With DFT-r2SCAN, we obtain for In3Ga5Sb8 in P3m1 an a of 4.434 angstrom and a cell length c of 29.35 angstrom.
With DFT-HSE06, we obtain for the point defect Pt_Mg in orthorhombic magnesium germanium nitride in Pna2_1 (1 in every 8 substituted) an a of 5.478 angstrom, a unit-cell parameter b of 6.741 angstrom, a cell length c of 5.097 angstrom, a ⟨dNN⟩ (dopant site, 4-fold coordination) of 2.221 angstrom and a volume change per atom of 0.562 %.